Calculated properties

According to r²SCAN+rVV10 shifted to the HSE06 gap, Ba₂GeAs₂ (space group P2₁/c, #14) has a zero-frequency electronic refractive index of 3.25, a high-frequency relative permittivity of 10.6, a RI at 589 nm of 3.71, a Δn (long-wavelength limit) of 0.337, a 589 nm birefringence of 1.006 and a direct absorption edge (α = 1 μm⁻¹) of 1.21 eV.

According to r²SCAN, CoRu3 (space group P-6m2) has a principal EFG component V_zz at the Co site of -2.36 ×10²¹ V/m², a (V_xx − V_yy)/V_zz at the Co site of 0.00, a magnitude of the Co quadrupole coupling constant of 23.9 MHz and a highest zero-field quadrupole resonance frequency of the Co nuclei of 5.13 MHz.

At the r²SCAN level, MgIr₃(SO₄)₆ (space group R3, #146) shows a shear modulus of elasticity of 38.6 GPa, an E of 97.1 GPa, a negative ratio of transverse to axial strain of 0.26, a mass per unit volume of 4.58 g/cm3, a K of 67.0 GPa and a universal elastic anisotropy index of 0.70.

At the r²SCAN level, CrCoRh₂ (space group I4/mmm, #139) shows a resistivity–mean free path product along the worst axis of 7.59 ×10⁻¹⁶ Ω m² and a spin polarisation of the current of -21 %.

According to r²SCAN, Rh₄AgIn₅ (space group P4/mmm, #123) has a Rh 4d orbital occupancy per atom of 8.5, a normalized first moment of the occupied Rh 4d projected density of states about E_F of -2.50 eV, an Ag 4d orbital occupancy per atom of 9.8, a normalized first moment of the occupied Ag 4d projected density of states about E_F of -5.57 eV, an In 5s orbital occupancy per atom of 1.0 and a normalized first moment of the occupied In 5s projected density of states about E_F of -6.95 eV.

According to r²SCAN, Dy3Tl5 (space group Cmcm) has an E_f of -0.41 eV atom⁻¹.

According to r²SCAN, K2ZrF6 (space group Cmcm) has an energy separation between the two highest valence bands of 0.00 eV.

At the r²SCAN level, K₅U₂O₄F₉ (space group C2/c, #15) shows an E_f of -3.34 eV atom⁻¹.

At the r²SCAN+rVV10 level, Cs₂CeBi₂S₆ (space group C2/m, #12) shows a minimum Ce–S interatomic distance of 2.73 angstrom, a minimum Bi–S interatomic distance of 2.82 angstrom and a minimum Cs–S interatomic distance of 3.48 angstrom.

At the HSE level, ScZrTe (space group P4/nmm, #129) shows a calculated bandgap energy of 0.00 eV.

At the r²SCAN level, SrCu₄Ag (space group F4̄3m, #216) shows a mean Bader effective charge Q_B of Sr of 1.28 e, a mean Bader effective charge Q_B of Cu of -0.24 e and a mean Bader effective charge Q_B of Ag of -0.33 e.

At the r²SCAN+rVV10 level, Y₆Ir₂Te₃Se (space group C2/m, #12) shows a CIELAB lightness L* of 64, a CIE a* of -3, a CIE 1976 b* coordinate of -8 and a CIELAB chroma of 9.